Computed values

The (101) facet of Cr8Rh in I4/mmm, no. 139 (5.4 Å thin film) was studied in HISS (remark: doubtful: it includes the strain energy of another functional's geometry), where its surface energy γ equals 3.4 J/m2. Within rMS-RPBEl, the (010) facet of Ti2TaMo6 in C2/m, no. 12 (6.6 Å thin film) (remark: doubtful: it includes the strain energy of another functional's geometry) is found to have a surface energy γ of 2.9 J/m2. Within r2SCAN, the (10-10) facet of Ba2Pt2Al in R-3m, no. 166 (7.5 Å thin film) (remark: doubtful: it includes the strain energy of another functional's geometry) is found to have a surface energy γ of 0.7 J/m2. Within r2SCAN, the (100) surface of CoAgAl in I4mm (8.7 Å film) is found to have a surface energy γ of 1.3 J/m2.